DFT results

* zircon (ZrSiO4), silver atom occupying a zirconium lattice site: DFT-r2SCAN (remark: this charge state isn't settled) minimum Ag–O interatomic distance in charge state +1 2.03 Å, off-center displacement of Ag (charge state +1) 0.30 Å, minimum Ag–O interatomic distance in charge state 0 2.03 Å, off-center displacement of Ag (charge state 0) 0.31 Å, minimum Ag–O interatomic distance in charge state -1 2.13 Å, off-center displacement of Ag (charge state -1) 0.28 Å
* Pb2ZrTiO6 (R3m), Ag on Pb's site, on the 3a site with 9 O neighbours at a mean 2.77 Å: DFT-r2SCAN minimum Ag–O interatomic distance in charge state +1 2.00 Å, off-center displacement of Ag (charge state +1) 1.38 Å, minimum Ag–O interatomic distance in charge state 0 2.16 Å, off-center displacement of Ag (charge state 0) 0.43 Å, minimum Ag–O interatomic distance in charge state -1 2.55 Å, off-center displacement of Ag (charge state -1) 0.23 Å
* HfZrO4 (P-1), Ag on Zr's site, an ordered alloy: DFT-HSE06 minimum Ag–O interatomic distance in charge state -3 2.26 Å, off-center displacement of Ag (charge state -3) 0.10 Å